Computed values

crystal, symmetry, case, theory, remark, result
amorphous In-Ga oxide (In:Ga = 1:1), -, "O atom (bonded to 1 In and 2 Ga; to 2 In and 1 Ga without the defect; 1.98 Å from the defect) at an O vacancy holding one H (charge +1; as H on metal; the missing O was bonded to 1 In and 2 Ga; nearest metals Ga at 1.8 Å, Ga at 2.2 Å, In at 2.5 Å, Ga at 2.8 Å and In at 3.6 Å)", LAK on r2SCAN geometries, such values missed their lab check; a learned potential made the glass, ¹⁷O quadrupole coupling constant (C_Q) 6.07 MHz
"loss of one H atom from adsorbed CH₃CH₂CH₃ to the Ru(0001) surface, leaving CH₃CH₂CH₂* and H*", -, -, r2SCAN+rVV10//rev-vdW-DF2, the same calculation in rev-vdW-DF2 missed its lab check, activation barrier relative to the adsorbed reactant 0.62 eV; apparent activation energy relative to the gas-phase reactant 0.09 eV
amorphous InGaZnO₄ generated with a cooling rate of 3 K/ps, -, "O atom (bonded to 2 Ga and 1 Zn at 1.85 to 1.94 Å), quenched, defect-free, sample ID 1", r2SCAN with semicore states, such values missed their lab check; a learned potential made the glass, ¹⁷O quadrupole coupling constant (C_Q) 5.44 MHz
am-In₂O₃, -, "O atom (bonded to 3 In at 2.05 to 2.25 Å), quenched, defect-free, sample ID 4", LAK on r2SCAN geometries, such values missed their lab check; a learned potential made the glass, ¹⁷O quadrupole coupling constant (C_Q) 3.69 MHz
first intermediate species in the splitting of the Si–O linkage of Si(OSiH₃)₂(OCH₃)–OSiH₃ (a molecular cluster model of SiO₂) by HF attack in water, -, "3 further explicit waters, etchant at 1 mol/L, associative path; at this point: adduct", ωB97M-V/SMD//B3LYP-D4, -, Wiberg bond index (WBI) for the Si-O bond to the departing group 0.49; IAO net charge q(Si) of the central atom 1.89 e; q_IAO(leaving O) -0.96 e; Wiberg bond index of the newly formed Si–F bond 0.47
"Si-N bond breaking by HF + H₃O⁺ (aqueous, SiO_xN_y cluster model Si(OSiH₃)(NH₂)₂-NHSiH₃)", -, associative route in 1 M pre-associated etchant with 3 extra explicit solvent waters, r2SCAN-D4/SMD//B3LYP-D4, this method missed its lab check, "free energy of the pre-reaction complex with respect to the isolated reactants at 25 °C -20.4 kJ mol⁻¹; first transition-state free energy with respect to infinitely separated reactants (silicon–fluorine bond formation and hydrogen transfer, 25 °C) -6.8 kJ mol⁻¹; free-energy difference at 25 °C (first intermediate, an adduct, minus separated reactants) -46.2 kJ mol⁻¹; relative free energy at 25 °C of the adduct formed as the second intermediate, with the sum of the isolated reactants set to zero -88.6 kJ mol⁻¹; ΔG‡ for Si-O bond formation via TS3 measured from the separated reactants at 25 °C -64.9 kJ mol⁻¹; ΔG(INT3, adduct) vs. separated reactants at 25 °C -89.8 kJ mol⁻¹"
the gas-phase dissociation HfCp2(NH2)2⁺ → HfCp2(NH2) + NH2⁺, -, -, ωB97M-V//ωB97X-D3(BJ), not checked against measurements, energy of dissociation at 0 K 7.60 eV
wet chemical oxidation of the Si-Si bond in silicon (cluster model Si(OH)₃-SiH₃) by aqueous HO₂⁻, -, "reactants plus 3 explicit H2O, etchant conc. 1 M, multistep oxidative route", ωB97M-V/SMD//B3LYP-D4, this method missed its lab check, "free energy of the pre-reaction complex with respect to the isolated reactants at 25 °C -9.8 kJ mol⁻¹; Gibbs free energy of the first transition state (Si-O bond formation) relative to the separated reactants at 25 °C 13.4 kJ mol⁻¹; ΔGIM relative to the sum of the isolated reactants (adduct intermediate, T = 25 °C) -0.4 kJ mol⁻¹; free energy of the second transition state (Si–O bond forming, Si–Si and O–O bonds breaking, hydrogen transfer) with respect to the isolated reactants at 25 °C 21.1 kJ mol⁻¹; product-complex free energy at 25 °C, referenced to the free reactants -561.1 kJ mol⁻¹"
a-Si₃N₄ surface bearing 4.3 NH₂ groups and 4.3 NH groups per nm², -, "reaction [C5H7O2]* + MoOF4 → F* + [C5H7O2]MoOF3 at a full inhibitor layer of acetylacetone (enol) (bound by Hacac + NH2* → C5H7O2* + NH3; 3.4 per nm²), less one molecule per cell,, 1.16 nm² supercell", HSE06-D3(BJ)//r2SCAN+rVV10, not checked against measurements; its edge-sharing tetrahedra may be unusually reactive; one patch of a glass that a learned potential made; the slab has a lower form, reaction energy from the separated reactants to the adsorbed products -0.43 eV; overall energy change of reaction from isolated reactants to isolated products -0.57 eV
α-cristobalite SiO2(101) with 4.9 single silanols per nm², -, "surface O atom (bonded to H and Si, and to Hf of the adsorbate; level with the adsorbate-free surface's top heavy atom) beside the adsorbed product of the step O-Hf(NEtMe)3* + Me2NNH2 → O-Hf(NEtMe)2(NHNMe2)* + HNEtMe (earlier: Hf(NEtMe)4 binds at O-H and loses NEtMe as HNEtMe), coverage 0.61 per nm²", r2SCAN+rVV10, the product may have lower forms, O–H bond length 0.97 Å; O–Si bond length 1.65 Å; length of the O-Hf bond to the adsorbed species 2.51 Å
4H-SiC, P63mc, "interstitial O, 4H polytype, charge -1, spin 1/2, about Cs symmetry, nucleus: C with 4 Si at 1.86 to 1.87 Å, 1.86 Å from the atom with the most spin, mean of 2 alike", PBEsol on HSE06 geometries, this charge is never the stable one; probably depends on the cell's size, ¹³C isotropic hyperfine parameter a_iso 25.8 MHz; ¹³C anisotropic hyperfine parameter b (A∥ = a + 2b) 0.84 MHz; Voronoi spin population of the atom 0.025 electrons
gas-phase abstraction Ir(MeCp)(cod) + CH3 → Ir(cyclo[C(CH2)CHCHCHCH])(cod) + CH4, -, "cod: 1,5-cyclooctadiene", ωB97M-V//ωB97X-D3(BJ), -, "transmission coefficient κ (Eckart tunneling, highest TS, 100 °C) 12; transmission coefficient κ (Eckart tunneling, highest TS, 200 °C) 4.2; transmission coefficient κ (Eckart tunneling, highest TS, 300 °C) 2.6; transmission coefficient κ (Eckart tunneling, highest TS, 400 °C) 2"
a-HfO₂ (6.7 OH/nm²), -, "reaction O-H* + HfCp(NMe2)3 → O-Hf(C5H5)(NMe2)2* + HNMe2 (HfCp(NMe2)3 = (cyclopentadienyl)tris(dimethylamido)hafnium) at a full inhibitor layer of HCOOH (bound by HCOOH + OH* → CHO2* + H2O; 6.7 per nm²), less one molecule per cell,, 1.19 nm² supercell", rev-vdW-DF2//r2SCAN+rVV10, "not checked against measurements; a surface atom is drawn up, over an unknown barrier; one patch of a glass that a learned potential made; other bonds change too", reaction energy from the separated reactants to the adsorbed products -0.70 eV; overall energy change of reaction from isolated reactants to isolated products -0.41 eV
amorphous In-Zn oxide (In:Zn = 1:1), -, "O atom (of a hydroxyl; neighbours Zn at 2.17 Å (which has 5 O), In at 2.28 Å (6 O), In at 2.30 Å (6 O); H at 0.972 Å; 0.97 Å from the defect) at interstitial H (charge -1; as a hydroxyl; nearest metals In at 2.3 Å, In at 2.7 Å, Zn at 2.8 Å, In at 2.8 Å and Zn at 3.0 Å)", LAK ΔSCF on r2SCAN geometries, "a learned potential made the glass; it may ionize in a larger cell; metals trap two of the electrons, and in HSE06 such forms are almost never as stable as charge +1; includes a lasting rearrangement of the glass; without the cell's charged background, about 0.2 eV higher per unit of positive charge", O 1s XPS binding energy shift vs. the mean over O atoms in the defect-free film 1.36 eV
oxygen vacancy (V_O) in the vicinity of the Al₂O₃/GaN(0001) interface, -, "2.7 Å into the amorphous Al2O3 from interface 1, the Ga face, (0001), of GaN against Al2O3, total charge 0, reaction: the O vacancy + H2 → 2 H on its cations", DFT (r2SCAN), "one path at one site in one model; the reactants have a lower arrangement; only H's modes are counted, with one too many at the saddle; not checked against measurements", "zero-point vibrational energy (ZPVE) correction to the forward barrier height, with H -0.048 eV; ZPE correction to the forward barrier (D) -0.034 eV; ΔZPE of the reverse barrier with hydrogen -0.081 eV; ΔZPE‡_rev (D) -0.057 eV; zero-point energy contribution to ΔE of reaction, with hydrogen 0.033 eV; reaction ZPE change, products minus reactants, with D 0.023 eV"
"CO₂* -> CO* + O* on RhSi(011) with the MnP structure, Si-terminated, in the b < a < c setting", -, -, harmonic transition-state theory on RPBE//rev-vdW-DF2, -, "log10(kf/s⁻¹) at 200 °C 7.2; log10(kf/s⁻¹) at 300 °C 8.3; log10(kf/s⁻¹) at 400 °C 9.1; log10 kb (s⁻¹ per site, unit coverages) at 300 °C 11.0; log10 of the reaction probability per incident gas molecule at 300 °C -7.4"
zinc blende AlN with Ca on 12.5% of the cation sites and Zr on 12.5% of the cation sites, -, "stress-free, one quasi-random Al36Ca6Zr6N48 cell", r2SCAN+rVV10, not checked against measurements, a 4.547 Å
fluorine-passivated β-Ga₂O₃(010) with 11.6 fluorine atoms per nm², -, "reaction GaCl2* + F* + HCl(g) → GaCl3* + HF(g) at a top Ga atom (originally bonded to 3 F and 2 O), 1.37 nm² surface cell", r2SCAN+rVV10, "not checked against measurements; a state may be metastable; the surface is metastable, as it has a lower form", reaction energy for uptake of the ligand 0.60 eV
amorphous InGaZnO_x (In/Ga/Zn molar ratio 4/1/1), -, "O atom (bonded to 2 In, 1 Ga and 1 Zn at 1.95 to 2.15 Å), quenched, defect-free, sample ID 4", LAK on r2SCAN geometries, such values missed their lab check; a learned potential made the glass, ¹⁷O quadrupole coupling constant (C_Q) 2.01 MHz
bare amorphous Al2O3, -, "reaction Al(Me2amd)* + H(Me2amd)(g) → Al(Me2amd)2* + H* (on O) (Me2amd = N,N'-dimethylacetamidinate) at a top Al atom (originally bonded to 3 O), 1.11 nm² cell", r2SCAN+rVV10, not checked against measurements; a state may be metastable; crowded by its periodic images; one patch of a glass that a learned potential made, reaction energy for uptake of the ligand -1.36 eV
"MgCp2 adsorbed on Si(111), with one H on each top Si atom", -, 0.87 intact molecules per nm², r2SCAN+rVV10, -, "q_ads (Bader, net) -0.01 e; shift in the local vacuum level above the surface upon adsorption -0.08 eV"
t-phase Hf₀.₅Zr₀.₅O₂ (space group P42/nmc) with 3.12 cation% Sc and 3.12 cation% Ta, -, "0 GPa, Hf₁₅Zr₁₅ScTaO₆₄ quasirandom supercell, single configuration", DFT (PBEsol), the same calculation in r2SCAN+rVV10 missed its lab check; functionals disagree widely, average low-frequency dielectric constant at constant strain 92.1; smallest eigenvalue of the static εr tensor at zero strain change 19.1; middle eigenvalue of the static dielectric tensor at fixed strain 114.4; largest principal static dielectric constant at fixed strain 142.8
Ir(111)-(2×2) with 0.25 ML of O in fcc sites, -, "Si atom (in H4NSi3; bonded to H and N, and to O and Ir of the surface) of reacted trisilylamine (split into H4NSi3 (on Ir and O) and 5 × H (on Ir)), surface concentration Γ = 0.98 nm⁻²", r2SCAN+rVV10, other products may be lower, Si–H bond length 1.48 Å; Si–N bond length 1.81 Å; bond length between adsorbate Si and surface O 1.61 Å; bond length between adsorbate Si and surface Ir 2.40 Å; height h above the top non-H atom of the adsorbate-free slab 1.0 Å
rock salt GaN with compensating vacancies on 4.17% of the cation sites and compensating vacancies on 4.17% of the N sites, -, "stress-free, Ga46N46 cell", r2SCAN+rVV10, this method missed its lab check, energy relative to the wurtzite phase 704.6 meV per formula unit